DFT results

4H-silicon carbide, Si-Ti pair (Si_C–Ti_Si), 4H polytype, charge +3, spin 1/2, on the quasi-cubic site of C and the quasi-cubic site of Si, about Cs symmetry, nucleus: Ti with 2 Si at 2.25 to 2.29 Å and 4 C at 2.33 to 2.63 Å, part of the defect and with the most spin by HSE06 (remark: transition-metal guests' couplings missed their lab check; the ground state is unsure; much of the isotropic part may be the PAW potential's error; the orbital term is left out, and may be large) => isotropic hyperfine parameter a for ⁴⁷Ti 15.8 MHz
monoclinic zirconium dioxide, Mg-Ti pair (Mg_Zr–Ti_Zr), charge -1, spin 1/2, about C1 symmetry, nucleus: Ti with 7 O at 1.78 to 2.51 Å, part of the defect, 4.22 Å from the atom with the most spin by HSE06 (remark: transition-metal guests' couplings missed their lab check; this charge is never the stable one) => isotropic hyperfine parameter a for ⁴⁷Ti -0.02 MHz, axial component of the ⁴⁷Ti hyperfine tensor, (A∥ − a_iso)/2 -0.05 MHz
monoclinic HfO2 in P21/c, Ti on Hf's site next to interstitial O, charge -1, spin 1/2, about C1 symmetry, nucleus: Ti with 7 O at 1.86 to 2.52 Å, part of the defect, 3.61 Å from the atom with the most spin by r²SCAN on HSE06 geometries (remark: transition-metal guests' couplings missed their lab check; this charge is never the stable one; in a test radical the isotropic part was over 25% off the all-electron value) => isotropic hyperfine parameter a for ⁴⁷Ti -0.12 MHz, axial component of the ⁴⁷Ti hyperfine tensor, (A∥ − a_iso)/2 -0.07 MHz
anatase (titania), Y-Y pair (Y_Ti–Y_Ti), charge -1, spin 1/2, about C1 symmetry, nucleus: Ti with 6 O at 1.84 to 2.05 Å, 2.05 Å from the atom with the most spin by r²SCAN on HSE06 geometries (remark: in a test radical the isotropic part was over 25% off the all-electron value) => isotropic hyperfine parameter a for ⁴⁷Ti 5.18 MHz, axial component of the ⁴⁷Ti hyperfine tensor, (A∥ − a_iso)/2 -0.23 MHz